Calculated properties

The reaction O-H* + Ta(NtBu)(NMe2)3 → O-Ta(NHtBu)(NMe2)3* (Ta(NtBu)(NMe2)3 = (tert-butylimido)tris(dimethylamido)tantalum) at a full inhibitor layer of (dimethylamino)trimethylsilane (bound by SiMe3(NMe2) + H* → SiC3H9* + C2H7N; 2.8 per nm²), less one molecule per cell, on amorphous SiO2 surface bearing 4.1 OH groups per nm² (1.45 nm² cell) was studied in r2SCAN+rVV10 (remark: one patch of a glass that a learned potential made; the slab has a lower form), where its dTS(H–N), reacting atoms equals 1.06 Å, its dTS(Ta–O), reacting atoms equals 3.25 Å and its dTS(O–H), reacting atoms equals 1.66 Å.

Within r2SCAN+rVV10, the reaction O-H* + Hf(NMe2)4 → O-Hf(NMe2)3* + HNMe2 (Hf(NMe2)4 = tetrakis(dimethylamido)hafnium) at a full inhibitor layer of benzoic acid (bound by PhCOOH + OH* → C7H5O2* + H2O; 5.0 per nm²), less one molecule per cell, on amorphous HfO2 surface bearing 6.7 OH groups per nm² (1.19 nm² cell) (remark: a surface atom is drawn up, over an unknown barrier; an unconfirmed saddle; one patch of a glass that a learned potential made; the inhibitors move aside, over an unknown barrier) is found to have a dTS(H–N), reacting atoms of 1.39 Å, a dTS(Hf–O), reacting atoms of 2.35 Å, a dTS(O–H), reacting atoms of 1.13 Å and a dTS(Hf–N), reacting atoms of 2.28 Å.